First-principles data

Q: What does PBEsol ΔSCF on r²SCAN geometries give for a defect pair of substitutional indium on the hafnium site and substitutional fluorine on the oxygen site in baddeleyite-type HfO2 (charge -2, on the O site with 3 Hf at 2.04 to 2.14 Å, atom: F with 3 Hf at 2.09 to 2.51 Å and 5 O at 2.25 to 2.54 Å, part of the defect) (remark: such values missed their lab check, which had only other elements)?
A: The F 1s core-level binding energy shift relative to substitutional F on the O site in charge state +1 is -2.22 eV.

Q: What does HSE06 ΔSCF on r²SCAN+rVV10 geometries give for an F atom (bonded to Ti of the surface; one of 2 alike) of reacted F2 (split into 2 × F (on Ti)) on hydroxylated anatase TiO2(001) at a terminal OH coverage of 4.7 nm⁻² (adsorbed at an areal density of 0.78/nm²) (remark: not checked against measurements; the real surface's full reconstruction is left out; other products may be lower)?
A: The BE(F 1s) − BE(F 1s, F bonded to F in F2 gas) is -7.07 eV.

Task: estimate the r²SCAN ΔSCF on r²SCAN+rVV10 geometries result for an F atom (bonded to Ti of the surface) of reacted SiMe3F (split into C3H9Si (on Si and Ti) and F (on Ti)) on bare C54-TiSi2(001) (coverage 0.64 per nm²) (remark: not checked against measurements; the thin slab distorts; the surface is metastable, as it has a lower form; other products may be lower).
Answer: core-level F 1s binding-energy shift (relative to F bonded to Si in gaseous SiMe3F, after adding the adsorbate-free surface's work function) -4.27 eV, initial-state part of the F 1s shift (relative to F bonded to Si in gaseous SiMe3F, after adding the adsorbate-free surface's work function) -0.63 eV and final-state (screening) part of the F 1s shift (relative to F bonded to Si in gaseous SiMe3F, after adding the adsorbate-free surface's work function) -3.64 eV

Q: What does PBEsol ΔSCF on r²SCAN+rVV10 geometries give for an F atom (in F4W; bonded to W) of the adsorbed product of the step O-H* + O-WF5* → (O)2WF4* + HF (earlier: WF6 binds at O-H and loses F as HF) on amorphous InGaZnO4 with 6.9 OH per nm² (coverage 0.86 per nm²) (remark: not checked against measurements; one small patch, and a learned potential made the glass; the surface is metastable, as it has a lower form; the product may have lower forms; less sure, as electrons probably drifted into a level that the hole pulls down)?
A: The F 1s BE shift (reference: F attached to W in WF6 vapor) is -2.88 eV.

Task: estimate the PBEsol ΔSCF on r²SCAN+rVV10 geometries result for an F atom (bonded to 3 Ta of the surface; one of 4 alike) of reacted hexafluorobutadiene (split into 4 × F (on Ta) and C4F2 (on Ta)) on bare Ta(110) slab (adsorbed at an areal density of 0.81/nm²) (remark: not checked against measurements; other products may be lower).
Answer: core-level F 1s binding-energy shift (relative to F bonded to C in gaseous C4F6, a weighted mean over 6 such atoms, after adding the adsorbate-free surface's work function) -4.23 eV

Q: What does HSE06 ΔSCF on r²SCAN+rVV10 geometries give for an F atom (bonded to 3 La of the surface) of reacted ClF3 (split into ClF2 (on La) and F (on La)) on hydroxylated hexagonal La2O3(0001), with 10.0 OH per nm² (coverage 0.83 per nm²) (remark: not checked against measurements; one of several forms of this termination; the surface is metastable, as it has a lower form; other products may be lower; a little less sure, as it converged slowly)?
A: The F 1s core-level shift vs. the mean of the 3 F atoms bonded to Cl in gas-phase ClF3 is -5.71 eV.

Q: What does PBEsol ΔSCF on r²SCAN+rVV10 geometries give for an F atom (bonded to 2 W of the surface; one of 2 alike) of reacted CF3 (split into CF (on W) and 2 × F (on W)) on bare W(110) (coverage 0.88 per nm²) (remark: not checked against measurements; other products may be lower)?
A: The ΔBE(F 1s) vs. F bonded to H in HF(g) (adsorbate-free surface work function Φ added) is -4.84 eV.

Task: estimate the PBEsol ΔSCF on r²SCAN+rVV10 geometries result for an F atom (in CHF; bonded to C) of reacted CHF3 (split into CHF (on N) and 2 × F (on Si)) on bare β-Si3N4(0001) (coverage 0.67 per nm²) (remark: not checked against measurements; the surface is metastable, as it has a lower form; other products may be lower; less sure, as electrons probably drifted into a level that the hole pulls down).
Answer: F 1s BE shift (reference: F attached to C in CHF3 vapor) -0.79 eV

Task: estimate the HSE06 ΔSCF on r²SCAN geometries result for a defect pair of substitutional indium on the tin site and substitutional fluorine on the oxygen site in alpha-SnO in P4/nmm (charge 0, atom: F with 3 Sn at 2.32 to 2.36 Å, 1 In at 2.51 Å and 4 O at 2.62 to 2.71 Å, part of the defect) (remark: such values missed their lab check, which had only other elements).
Answer: F 1s core-level binding energy shift relative to substitutional F on the O site in charge state +1 -0.38 eV

Q: What does PBEsol ΔSCF on r²SCAN+rVV10 geometries give for an F atom (bonded to 2 Zn of the surface; one of 3 alike) of reacted NF3 (split into NO (with O from the slab, with no bond to the surface) and 3 × F (on Zn)) on fluorinated ZnO(10-10) surface of wurtzite, 11.9 F per nm² (adsorbed at an areal density of 0.75/nm²) (remark: not checked against measurements; the surface is metastable, as it has a lower form; other products may be lower)?
A: The F 1s BE shift (reference: F attached to N in NF3 vapor) is -3.59 eV.

Q: What does r²SCAN ΔSCF on r²SCAN+rVV10 geometries give for an F atom (bonded to Ta, and to Ti of the surface; one of 4 alike) of intact adsorbed TaF5 on clean (100)-oriented TiN surface (adsorbed at an areal density of 0.86/nm²) (remark: not checked against measurements)?
A: The ΔEB(F 1s) + Φ(adsorbate-free surface), relative to the average over 5 F bonded to Ta in gaseous TaF5 is -4.48 eV, the initial-state part of the F 1s shift (relative to F bonded to Ta in gaseous TaF5, a mean over 5 such atoms, after adding the adsorbate-free surface's work function) is -1.70 eV and the final-state (screening) part of the F 1s shift (relative to F bonded to Ta in gaseous TaF5, a mean over 5 such atoms, after adding the adsorbate-free surface's work function) is -2.78 eV.